| Crystal | Space group | System | Method | Remark | Result |
|---|---|---|---|---|---|
| trigonal Sr₃S₂Te | P3̄m1, no. 164 | - | MVS | - | average electron effective mass 0.39 mₑ |
| orthorhombic cesium cadmium telluride (Cs₂CdTe₂) | Ibam, no. 72 | in the Fr₂CdTe₂ lattice | HSE06 | - | computed minimum vertical band gap 2.651 eV |
| BaCa4Te5 | C2/m | - | LDA | doubtful: it includes the strain energy of another functional's geometry | ΔE_f -1.70 eV atom⁻¹ |
| tetragonal hafnium titanium nitride (HfTiN) | P4/nmm, no. 129 | - | PBEsol | - | ΔE_f -1.32 eV atom⁻¹ |
| trigonal RhLi₂O₂F | P3̄m1, no. 164 | - | r2SCAN | - | average electron effective mass 1.38 mₑ |
| BaMgAu2Al2 | P-3m1 | - | PBEsol | - | ΔE_f -0.58 eV atom⁻¹ |
| Li2SrSiO4 | I-42m | - | G0W0+BSE | - | electron–hole binding energy of the lowest direct excitonic state 0.865 eV; lowest dipole-allowed exciton energy 7.952 eV; refractive index at λ = 589 nm from the Bethe–Salpeter equation 1.721 |
| cubic Y-Pd-Zn compound YPd₂Zn | Fm3̄m, no. 225 | - | PET-OMAD-S (machine-learned potential) | - | volume 17.2 A^3/atom |
| Ca2BiSbO6 | R-3 | at 2 GPa | r2SCAN | without LO-TO splitting | ω_max(Γ) 691 cm-1 |
| Ti4CuAl3 | P3m1 | - | EAM (force field) | - | volume 16.9 A^3/atom |
| SiGe | R-3m | +1.5% biaxial strain in the (0001) plane, other dimensions held | r2SCAN | - | strain energy 6.154 meV per atom; average in-plane stress (tensile positive) 3.105 GPa |
| GaO | Imm2 | +1% uniaxial strain along [010] | LAK | - | volume 16.0 A^3/atom |